Relaxed structures from a DFT study of interstitial Be at the Lomer edge dislocation in Si (Fd-3m)

They can include metastable forms and reference structures, such as a clean host or a free molecule. Learned potentials proposed many of the starting structures, and made any amorphous part.

The defect in the dipole's cell (BeSi560, charge -2), relaxed in r2SCAN:
561
Lattice="19.118 -19.3038 -1.9265 19.1181 19.3038 1.9234 0 0 15.3992" pbc="T T T"
Si 19.214 -17.246 -0.002
Si 21.229 -15.863 -0.004
Si 17.4 -15.842 -0.003
Si 15.894 -11.692 -0.005
Si 19.636 -11.74 -0.005
Si 23.482 -11.726 -0.006
Si 12.128 -11.567 -0.003
Si 25.461 -10.357 -0.006
Si 14.051 -10.302 -0.004
Si 17.784 -10.327 -0.005
Si 21.56 -10.344 -0.006
Si 8.285 -6.478 -0.002
Si 12.124 -6.477 -0.003
Si 15.832 -6.313 -0.002
Si 19.531 -6.201 -0.003
Si 23.397 -6.164 -0.006
Si 31.352 -6.109 0.038
Si 27.38 -6.007 -0.031
Si 10.204 -5.242 -0.002
Si 6.504 -5.027 -0.002
Si 13.904 -5.025 -0.003
Si 17.58 -4.814 -0.005
Si 21.384 -4.798 -0.008
Si 33.392 -4.756 0.004
Si 25.278 -4.718 -0.014
Si 29.446 -4.65 0.03
Si 9.012 -1.245 -0.003
Si 11.393 -1.242 -0.002
Si 5.429 -0.763 -0.001
Si 14.97 -0.762 -0.002
Si 1.566 -0.707 0
Si 18.809 -0.705 0.001
Si 22.646 -0.661 0.004
Si 35.94 -0.667 -0.001
Si 32.013 -0.552 0.001
Si 26.437 -0.405 0.077
Si 18.861 -18.593 1.922
Si 17.587 -14.487 1.922
Si 21.407 -14.491 1.921
Si 19.539 -13.107 1.92
Si 23.408 -13.129 1.919
Si 15.82 -13.009 1.918
Si 10.201 -9.02 1.922
Si 14.055 -9.017 1.922
Si 17.785 -8.992 1.922
Si 21.559 -8.954 1.919
Si 25.462 -8.915 1.913
Si 29.32 -8.918 1.919
Si 8.27 -7.753 1.923
Si 12.132 -7.753 1.922
Si 15.897 -7.628 1.922
Si 19.63 -7.569 1.921
Si 23.475 -7.565 1.918
Si 27.393 -7.457 1.906
Si 10.204 -3.994 1.922
Si 6.594 -3.724 1.923
Si 13.814 -3.721 1.922
Si 17.389 -3.459 1.92
Si 21.199 -3.432 1.919
Si 25.134 -3.333 1.916
Si 33.487 -3.346 1.922
Si 29.325 -3.101 1.891
Si 8.515 -2.479 1.922
Si 11.891 -2.478 1.923
Si 5 -2.098 1.923
Si 15.409 -2.097 1.921
Si 19.195 -2.051 1.92
Si 23.037 -2.017 1.919
Si 35.589 -2.021 1.922
Si 27.012 -1.875 1.89
Si 31.589 -1.901 1.919
Si 7.951 1.899 1.922
Si 12.442 1.9 1.923
Si 3.953 2.026 1.923
Si 16.422 2.032 1.925
Si 20.264 2.066 1.927
Si 34.534 2.098 1.923
Si 30.982 2.441 1.903
Si 27.604 2.472 1.916
Si 10.2 3.117 1.923
Si 6.057 3.347 1.922
Si 14.333 3.35 1.925
Si 18.265 3.442 1.926
Si 22.048 3.505 1.942
Si 25.675 3.715 1.922
Si 32.907 3.694 1.912
Si 29.304 3.974 1.915
Si 8.264 7.491 1.921
Si 12.131 7.486 1.923
Si 16.034 7.567 1.925
Si 19.867 7.571 1.925
Si 23.608 7.621 1.923
Si 27.381 7.738 1.921
Si 10.203 8.933 1.923
Si 14.065 8.928 1.926
Si 17.95 8.961 1.925
Si 21.721 8.983 1.923
Si 25.457 9.003 1.922
Si 29.314 9.003 1.92
Si 23.697 12.988 1.922
Si 16.149 13.122 1.932
Si 20.001 13.102 1.925
Si 18.146 14.493 1.924
Si 21.95 14.485 1.922
Si 24.007 2.162 1.97
Si 19.21 -17.248 3.846
Si 21.227 -15.863 3.845
Si 17.396 -15.845 3.845
Si 15.891 -11.696 3.847
Si 19.636 -11.739 3.845
Si 23.483 -11.724 3.842
Si 12.128 -11.57 3.847
Si 25.462 -10.352 3.841
Si 14.051 -10.304 3.847
Si 17.782 -10.33 3.846
Si 21.56 -10.344 3.844
Si 8.282 -6.476 3.847
Si 12.124 -6.476 3.847
Si 15.835 -6.311 3.846
Si 19.537 -6.199 3.844
Si 23.398 -6.165 3.842
Si 27.351 -6.025 3.839
Si 31.279 -6.036 3.842
Si 10.203 -5.241 3.847
Si 6.499 -5.026 3.847
Si 13.906 -5.024 3.847
Si 17.587 -4.815 3.844
Si 21.396 -4.802 3.843
Si 25.286 -4.732 3.84
Si 33.345 -4.742 3.846
Si 29.313 -4.559 3.834
Si 9.014 -1.244 3.847
Si 11.396 -1.242 3.848
Si 5.423 -0.764 3.848
Si 14.983 -0.764 3.846
Si 1.553 -0.708 3.848
Si 18.838 -0.712 3.847
Si 22.697 -0.676 3.847
Si 35.915 -0.668 3.847
Si 26.635 -0.55 3.839
Si 31.966 -0.549 3.845
Si 7.557 0.546 3.847
Si 12.849 0.552 3.847
Si 3.616 0.67 3.847
Si 16.781 0.682 3.847
Si 20.64 0.719 3.846
Si 24.49 0.777 3.847
Si 34.104 0.762 3.844
Si 28.103 1.232 3.84
Si 30.489 1.227 3.843
Si 10.197 4.58 3.848
Si 6.181 4.747 3.846
Si 14.208 4.747 3.85
Si 25.6 5.019 3.846
Si 33.009 5.002 3.839
Si 29.311 5.222 3.842
Si 8.241 6.046 3.847
Si 12.156 6.045 3.849
Si 23.669 6.306 3.848
Si 27.389 6.46 3.845
Si 31.231 6.459 3.844
Si 21.732 10.316 3.849
Si 25.465 10.287 3.847
Si 23.623 11.676 3.847
Si 22.133 15.843 3.847
Si 18.312 15.867 3.848
Si 20.325 17.252 3.847
Si 18.093 4.809 3.85
Si 21.889 4.842 3.864
Si 16.102 6.171 3.851
Si 19.946 6.214 3.856
Si 14.085 10.342 3.866
Si 17.963 10.347 3.851
Si 16.052 11.727 3.855
Si 19.89 11.737 3.85
Si 12.175 11.777 3.876
Si 18.861 -18.593 5.77
Si 17.587 -14.488 5.769
Si 21.408 -14.49 5.769
Si 19.539 -13.108 5.769
Si 23.41 -13.127 5.768
Si 15.82 -13.01 5.774
Si 10.2 -9.019 5.771
Si 14.055 -9.016 5.771
Si 17.786 -8.991 5.77
Si 21.56 -8.953 5.769
Si 25.456 -8.92 5.769
Si 29.312 -8.914 5.77
Si 8.269 -7.752 5.772
Si 12.131 -7.752 5.771
Si 15.898 -7.627 5.771
Si 19.632 -7.567 5.769
Si 23.477 -7.564 5.769
Si 27.383 -7.468 5.77
Si 10.204 -3.993 5.771
Si 6.593 -3.723 5.771
Si 13.816 -3.721 5.771
Si 17.396 -3.459 5.769
Si 21.212 -3.434 5.769
Si 25.154 -3.339 5.768
Si 33.469 -3.343 5.771
Si 29.308 -3.104 5.77
Si 8.515 -2.479 5.771
Si 11.893 -2.478 5.772
Si 4.997 -2.099 5.772
Si 15.414 -2.098 5.77
Si 19.206 -2.054 5.771
Si 23.056 -2.026 5.77
Si 35.577 -2.023 5.77
Si 27.048 -1.893 5.77
Si 31.57 -1.898 5.77
Si 7.95 1.898 5.771
Si 12.447 1.898 5.772
Si 3.95 2.025 5.772
Si 16.432 2.029 5.772
Si 20.281 2.057 5.77
Si 24.071 2.105 5.771
Si 34.526 2.095 5.769
Si 27.609 2.467 5.769
Si 30.992 2.46 5.77
Si 10.201 3.116 5.772
Si 6.056 3.346 5.771
Si 14.339 3.347 5.773
Si 18.278 3.436 5.772
Si 22.088 3.466 5.771
Si 25.686 3.713 5.77
Si 32.916 3.706 5.77
Si 29.304 3.977 5.77
Si 8.263 7.492 5.771
Si 12.127 7.488 5.774
Si 16.036 7.562 5.78
Si 19.861 7.58 5.774
Si 23.612 7.62 5.772
Si 27.385 7.736 5.771
Si 10.197 8.937 5.772
Si 14.067 8.92 5.785
Si 17.945 8.964 5.776
Si 21.723 8.981 5.773
Si 25.461 9.002 5.771
Si 29.316 9.002 5.77
Si 23.69 12.991 5.771
Si 16.118 13.136 5.774
Si 19.985 13.108 5.772
Si 18.121 14.497 5.772
Si 21.938 14.486 5.772
Si 19.214 -17.246 7.693
Si 21.229 -15.862 7.693
Si 17.4 -15.843 7.693
Si 15.893 -11.693 7.697
Si 19.636 -11.74 7.694
Si 23.483 -11.724 7.695
Si 12.128 -11.567 7.695
Si 25.462 -10.353 7.697
Si 14.051 -10.303 7.695
Si 17.783 -10.328 7.695
Si 21.56 -10.345 7.693
Si 8.282 -6.476 7.696
Si 12.124 -6.476 7.696
Si 15.835 -6.311 7.695
Si 19.537 -6.199 7.693
Si 23.398 -6.165 7.694
Si 27.351 -6.025 7.7
Si 31.279 -6.036 7.699
Si 10.203 -5.241 7.696
Si 6.499 -5.026 7.696
Si 13.906 -5.024 7.696
Si 17.587 -4.815 7.694
Si 21.396 -4.802 7.695
Si 25.286 -4.732 7.698
Si 33.344 -4.742 7.696
Si 29.313 -4.56 7.707
Si 9.014 -1.244 7.695
Si 11.396 -1.242 7.697
Si 5.423 -0.764 7.697
Si 14.983 -0.764 7.694
Si 1.553 -0.708 7.696
Si 18.838 -0.712 7.694
Si 22.697 -0.676 7.692
Si 35.915 -0.668 7.693
Si 26.635 -0.55 7.7
Si 31.966 -0.549 7.695
Si 7.557 0.546 7.696
Si 12.849 0.552 7.696
Si 3.616 0.67 7.696
Si 16.782 0.682 7.697
Si 20.64 0.719 7.696
Si 24.49 0.777 7.694
Si 34.104 0.762 7.694
Si 28.103 1.232 7.698
Si 30.489 1.227 7.698
Si 10.195 4.58 7.696
Si 6.181 4.746 7.695
Si 14.208 4.745 7.697
Si 18.098 4.803 7.695
Si 21.89 4.841 7.679
Si 25.601 5.017 7.694
Si 33.009 5.001 7.701
Si 29.311 5.221 7.697
Si 8.239 6.045 7.696
Si 12.154 6.044 7.697
Si 16.108 6.16 7.697
Si 19.948 6.212 7.689
Si 23.67 6.304 7.694
Si 27.39 6.459 7.696
Si 31.231 6.457 7.695
Si 21.726 10.319 7.695
Si 25.463 10.289 7.695
Si 14.057 10.373 7.697
Si 17.953 10.353 7.699
Si 16.038 11.737 7.698
Si 19.882 11.741 7.696
Si 23.619 11.677 7.695
Si 12.134 11.83 7.697
Si 22.128 15.843 7.696
Si 18.302 15.868 7.697
Si 20.319 17.251 7.696
Si 18.874 -18.59 9.618
Si 17.586 -14.488 9.62
Si 21.406 -14.492 9.619
Si 19.538 -13.108 9.619
Si 23.408 -13.13 9.618
Si 15.821 -13.008 9.622
Si 10.2 -9.02 9.621
Si 14.055 -9.017 9.62
Si 17.786 -8.991 9.619
Si 21.559 -8.955 9.618
Si 25.462 -8.915 9.624
Si 29.32 -8.919 9.62
Si 8.269 -7.754 9.62
Si 12.131 -7.753 9.62
Si 15.897 -7.628 9.62
Si 19.631 -7.569 9.618
Si 23.475 -7.566 9.62
Si 27.393 -7.457 9.633
Si 10.204 -3.994 9.621
Si 6.594 -3.724 9.62
Si 13.814 -3.721 9.621
Si 17.389 -3.458 9.618
Si 21.199 -3.432 9.618
Si 25.134 -3.333 9.621
Si 33.487 -3.346 9.62
Si 29.324 -3.101 9.649
Si 8.515 -2.479 9.62
Si 11.891 -2.478 9.622
Si 5 -2.098 9.621
Si 15.409 -2.097 9.62
Si 19.195 -2.051 9.621
Si 23.037 -2.017 9.621
Si 35.589 -2.021 9.618
Si 27.011 -1.875 9.649
Si 31.589 -1.901 9.622
Si 7.951 1.899 9.62
Si 12.442 1.899 9.62
Si 3.953 2.026 9.62
Si 16.422 2.032 9.619
Si 20.265 2.064 9.615
Si 34.534 2.098 9.616
Si 24.006 2.162 9.571
Si 30.982 2.44 9.639
Si 27.604 2.471 9.623
Si 10.2 3.116 9.62
Si 6.056 3.347 9.62
Si 14.333 3.349 9.622
Si 18.267 3.439 9.621
Si 22.048 3.505 9.601
Si 25.675 3.715 9.618
Si 32.907 3.694 9.628
Si 29.304 3.974 9.625
Si 8.263 7.492 9.62
Si 12.128 7.487 9.62
Si 16.037 7.562 9.615
Si 19.868 7.569 9.617
Si 23.609 7.62 9.617
Si 27.381 7.738 9.619
Si 10.197 8.937 9.621
Si 14.068 8.92 9.609
Si 17.95 8.957 9.618
Si 21.721 8.981 9.618
Si 25.457 9.002 9.619
Si 29.314 9.002 9.619
Si 23.69 12.99 9.619
Si 16.118 13.136 9.622
Si 19.985 13.107 9.621
Si 18.121 14.496 9.621
Si 21.938 14.485 9.62
Si 19.212 -17.247 11.545
Si 21.228 -15.863 11.544
Si 17.398 -15.843 11.545
Si 15.894 -11.691 11.546
Si 19.636 -11.74 11.544
Si 23.482 -11.727 11.544
Si 12.127 -11.566 11.546
Si 25.461 -10.358 11.544
Si 14.051 -10.302 11.545
Si 17.784 -10.327 11.545
Si 21.56 -10.344 11.544
Si 8.285 -6.478 11.545
Si 12.123 -6.477 11.545
Si 15.832 -6.313 11.544
Si 19.532 -6.2 11.541
Si 23.397 -6.165 11.543
Si 31.351 -6.108 11.503
Si 10.203 -5.242 11.545
Si 6.504 -5.027 11.545
Si 13.904 -5.025 11.545
Si 17.58 -4.814 11.544
Si 21.385 -4.798 11.545
Si 33.393 -4.757 11.537
Si 29.446 -4.648 11.512
Si 9.012 -1.246 11.545
Si 11.393 -1.242 11.546
Si 5.429 -0.763 11.545
Si 14.97 -0.762 11.543
Si 1.566 -0.707 11.544
Si 18.809 -0.705 11.54
Si 22.647 -0.661 11.535
Si 35.94 -0.667 11.54
Si 32.012 -0.552 11.539
Si 26.435 -0.404 11.461
Si 7.559 0.548 11.545
Si 12.841 0.554 11.546
Si 3.623 0.672 11.545
Si 16.764 0.687 11.545
Si 20.608 0.728 11.544
Si 34.127 0.766 11.54
Si 24.376 0.868 11.486
Si 10.196 4.58 11.546
Si 6.181 4.746 11.545
Si 14.207 4.747 11.546
Si 18.091 4.81 11.545
Si 21.891 4.836 11.543
Si 25.592 5.02 11.541
Si 33.009 5.005 11.547
Si 29.307 5.229 11.544
Si 8.24 6.045 11.545
Si 12.155 6.045 11.546
Si 16.101 6.171 11.545
Si 19.948 6.21 11.545
Si 23.664 6.309 11.543
Si 27.383 6.462 11.544
Si 31.23 6.461 11.544
Si 14.085 10.341 11.529
Si 17.965 10.344 11.542
Si 21.732 10.315 11.543
Si 25.464 10.287 11.544
Si 16.053 11.725 11.538
Si 19.89 11.736 11.543
Si 23.622 11.675 11.543
Si 12.175 11.778 11.519
Si 22.133 15.843 11.545
Si 18.312 15.867 11.545
Si 20.325 17.251 11.544
Si 27.38 -6.007 11.569
Si 25.278 -4.719 11.552
Si 28.071 1.231 11.556
Si 30.474 1.187 11.563
Si 18.874 -18.59 13.473
Si 17.586 -14.488 13.47
Si 21.406 -14.492 13.47
Si 19.538 -13.108 13.469
Si 23.408 -13.13 13.469
Si 15.821 -13.008 13.469
Si 10.2 -9.019 13.471
Si 14.055 -9.016 13.47
Si 17.787 -8.989 13.47
Si 21.56 -8.953 13.468
Si 25.458 -8.921 13.469
Si 29.325 -8.922 13.47
Si 8.269 -7.753 13.471
Si 12.131 -7.752 13.471
Si 15.898 -7.626 13.47
Si 19.633 -7.566 13.469
Si 23.477 -7.564 13.468
Si 27.393 -7.477 13.469
Si 10.201 -3.996 13.471
Si 6.604 -3.727 13.471
Si 13.799 -3.724 13.471
Si 17.347 -3.462 13.469
Si 21.094 -3.437 13.468
Si 29.991 -3.401 13.471
Si 33.689 -3.382 13.47
Si 24.901 -3.35 13.468
Si 8.518 -2.479 13.471
Si 11.883 -2.478 13.472
Be 28.317 -2.194 13.47
Si 5.017 -2.098 13.472
Si 15.383 -2.095 13.47
Si 19.131 -2.044 13.47
Si 22.894 -2.022 13.47
Si 35.702 -2.029 13.47
Si 31.884 -1.935 13.47
Si 26.352 -1.561 13.468
Si 7.951 1.899 13.471
Si 12.441 1.9 13.471
Si 3.952 2.026 13.471
Si 16.421 2.033 13.471
Si 20.262 2.068 13.47
Si 24.029 2.14 13.47
Si 34.531 2.099 13.469
Si 30.975 2.45 13.47
Si 27.596 2.487 13.469
Si 10.2 3.117 13.471
Si 6.056 3.347 13.47
Si 14.332 3.35 13.473
Si 18.264 3.444 13.472
Si 22.061 3.489 13.471
Si 25.667 3.723 13.47
Si 32.906 3.696 13.47
Si 29.3 3.983 13.47
Si 8.264 7.491 13.471
Si 12.13 7.486 13.471
Si 16.034 7.567 13.472
Si 19.865 7.572 13.471
Si 23.608 7.62 13.47
Si 27.379 7.738 13.47
Si 10.202 8.933 13.471
Si 14.065 8.927 13.469
Si 17.949 8.961 13.471
Si 21.72 8.982 13.47
Si 25.456 9.003 13.47
Si 29.313 9.002 13.469
Si 23.697 12.988 13.468
Si 16.15 13.12 13.463
Si 20.001 13.101 13.468
Si 18.146 14.493 13.469
Si 21.95 14.485 13.47
Si 7.56 0.548 15.397
Si 12.841 0.554 15.397
Si 3.623 0.672 15.397
Si 16.764 0.688 15.399
Si 20.607 0.729 15.399
Si 34.127 0.766 15.398
Si 28.071 1.232 15.383
Si 30.474 1.188 15.377
Si 10.197 4.58 15.397
Si 6.181 4.746 15.396
Si 14.208 4.747 15.398
Si 18.092 4.81 15.398
Si 21.891 4.837 15.399
Si 25.592 5.021 15.398
Si 33.009 5.005 15.392
Si 29.307 5.229 15.395
Si 8.241 6.045 15.396
Si 12.156 6.045 15.397
Si 16.102 6.171 15.398
Si 19.948 6.211 15.398
Si 23.664 6.309 15.397
Si 27.383 6.462 15.395
Si 31.23 6.461 15.394
Si 17.962 10.347 15.398
Si 21.73 10.317 15.396
Si 25.463 10.287 15.395
Si 14.074 10.358 15.397
Si 16.05 11.732 15.397
Si 19.889 11.739 15.396
Si 23.621 11.677 15.395
Si 12.16 11.804 15.397
Si 22.164 15.839 15.396
Si 18.391 15.854 15.396
Si 20.37 17.251 15.395
Si 24.376 0.867 15.454
